1. Rb2InH3 in P-3m1: HSEsol magnetic moment per atom 0.00 μB/atom